free-standing Hf0.5Zr0.5O2 slab (parent phase: polar orthorhombic Pca21, orientation: (111), cation layers: 3), c-axis polarization, alternating hafnium and zirconium planes, uptake of 1 OH⁻ per 45 Å² on the positive face and as many H⁺ on the negative face by HSE06 on r2SCAN+rVV10 geometries (remark: not checked against measurements) -> surface energy σ (mean of both faces, relative to the crystal and free H2O at 0 K) 0.95 J/m^2, E − E_ref (ref.: bulk monoclinic P21/c with isolated H2O at 0 K) 513.5 meV per cation, E_rel of the parent crystal (reference: bulk monoclinic P21/c) 66.5 meV per cation, E_ads per charge pair put on the faces of the bare film by taking up H2O (negative if favourable) -1.627 eV
Ni2Si in Pnma, (111) surface, outer planes as cut: Ni/Ni/Si/Si at depths of 0.0/0.2/0.7/0.9 Å, axes: 5.0 × 3.7 × 7.0 Å by rev-vdW-DF2 (remark: not checked against measurements) -> surface energy σ (at mid-range chemical potentials) 2.16 J/m^2, surface energy σ (Si-poor limit) 2.23 J/m^2, surface energy σ (Si-rich limit) 2.09 J/m^2